First-principles data

HfScB4 [No. 191] was studied in DFT (r2SCAN), where its ħΩ_p equals 5.5 eV, its v_F,rms equals 0.73 ×10⁶ m/s, its density of states at the Fermi level for both spins equals 0.21 per eV per atom, its Eliashberg coupling constant λ equals 0.27, its electron-phonon coupling parameter for transport equals 0.29 and its phonon energy at which the cumulative transport electron-phonon coupling reaches half its total equals 62 meV.
Ho2NiGe6 [Amm2] was studied in DFT (r2SCAN), where its ω_p (E ∥ a) equals 4.5 eV, its plasma frequency along the b axis equals 5.0 eV and its plasma energy along the c axis equals 2.4 eV.
SnAuCu [No. 139] was studied in DFT (r2SCAN), where its ħΩ_p equals 7.4 eV, its v_F,rms equals 1.14 ×10⁶ m/s, its density of states at the Fermi level for both spins equals 0.29 per eV per atom, its Eliashberg coupling constant λ equals 0.47, its electron-phonon coupling parameter for transport equals 0.49 and its phonon energy at which the cumulative transport electron-phonon coupling reaches half its total equals 7.0 meV.
SrAu4Cd2 [I4/mmm] was studied in PBEsol + spin-orbit coupling, where its ħΩ_p equals 4.8 eV, its v_F,rms equals 0.85 ×10⁶ m/s, its density of states at the Fermi level for both spins equals 0.25 per eV per atom, its Eliashberg coupling constant λ equals 0.25, its electron-phonon coupling parameter for transport equals 0.25 and its phonon energy at which the cumulative transport electron-phonon coupling reaches half its total equals 7.4 meV.
Sc8Te [No. 189] was studied in PBEsol + spin-orbit coupling, where its ω_p (E ∥ a) equals 1.2 eV and its plasma energy along the c axis equals 3.6 eV.
PdLaSb2 [No. 129] was studied in PBEsol + spin-orbit coupling, where its ħΩ_p equals 3.5 eV, its v_F,rms equals 0.39 ×10⁶ m/s, its density of states at the Fermi level for both spins equals 0.77 per eV per atom, its Eliashberg coupling constant λ equals 1.49, its electron-phonon coupling parameter for transport equals 1.26 and its phonon energy at which the cumulative transport electron-phonon coupling reaches half its total equals 4.2 meV.
Al4Zr2C5 [No. 166] was studied in DFT (r2SCAN), where its ħΩ_p equals 2.3 eV, its v_F,rms equals 0.36 ×10⁶ m/s, its logarithmic average phonon frequency ω_log equals 37 meV, its root-mean-square phonon energy ħω_2 weighted by electron–phonon coupling equals 52 meV, its electron-phonon coupling constant λ times mean square phonon energy equals 770 meV² and its phonon energy at 50% of the integrated e-ph coupling strength λ equals 42 meV.
Within DFT (r2SCAN), ZrIrSi [Pnma] is found to have an ω_p (E ∥ a) of 2.4 eV, a plasma frequency along the b axis of 2.9 eV and a plasma energy along the c axis of 3.4 eV.
Within DFT (r2SCAN), La3Ir2B2N3 [I4/mmm] is found to have an ω_p (E ∥ a) of 3.5 eV and a plasma energy along the c axis of 2.5 eV.
Sc3Sb2Te [No. 194] was studied in PBEsol + spin-orbit coupling, where its ω_p (E ∥ a) equals 3.4 eV and its plasma energy along the c axis equals 1.2 eV.
Within DFT (r2SCAN), AlCu4 [No. 198] is found to have a ħΩ_p of 3.9 eV, a v_F,rms of 0.54 ×10⁶ m/s, a logarithmic average phonon frequency ω_log of 16 meV, a root-mean-square phonon energy ħω_2 weighted by electron–phonon coupling of 21 meV, an electron-phonon coupling constant λ times mean square phonon energy of 93 meV² and a phonon energy at 50% of the integrated e-ph coupling strength λ of 16 meV.
hP12-WB2 [P63/mmc] was studied in PBEsol + spin-orbit coupling, where its ω_p (E ∥ a) equals 5.0 eV and its plasma energy along the c axis equals 6.3 eV.
Ni12YB6 [No. 166] was studied in DFT (r2SCAN), where its ω_p (E ∥ a) equals 3.2 eV and its plasma energy along the c axis equals 3.6 eV.
Within PBEsol + spin-orbit coupling, CuIr2Y2 [No. 71] is found to have a ħΩ_p of 3.5 eV, a v_F,rms of 0.35 ×10⁶ m/s, a density of states at the Fermi level for both spins of 0.72 per eV per atom, an Eliashberg coupling constant λ of 0.52, an electron-phonon coupling parameter for transport of 0.51 and a phonon energy at which the cumulative transport electron-phonon coupling reaches half its total of 11 meV.
Within DFT (r2SCAN), skutterudite NiSb3 is found to have a ħΩ_p of 3.9 eV, a v_F,rms of 0.49 ×10⁶ m/s, a density of states at the Fermi level for both spins of 0.59 per eV per atom, an Eliashberg coupling constant λ of 0.42, an electron-phonon coupling parameter for transport of 0.42 and a phonon energy at which the cumulative transport electron-phonon coupling reaches half its total of 13 meV.
Within DFT (r2SCAN), γ-brass Zn11Ni2 is found to have a ħΩ_p of 4.6 eV, a v_F,rms of 1.07 ×10⁶ m/s, a logarithmic average phonon frequency ω_log of 13 meV, a root-mean-square phonon energy ħω_2 weighted by electron–phonon coupling of 16 meV, an electron-phonon coupling constant λ times mean square phonon energy of 38 meV² and a phonon energy at 50% of the integrated e-ph coupling strength λ of 14 meV.